{"compound": "orthorhombic V11Fe(001) surface", "space_group": "Immm", "system": "18.6-Å-thick slab", "method": "HSE06", "work function [eV]": 5.0}
{"compound": "tetragonal BaSr2CaSb2O(100) surface", "space_group": "I4mm", "system": "12.3-Å-thick slab", "method": "LDA", "work function [eV]": 2.3}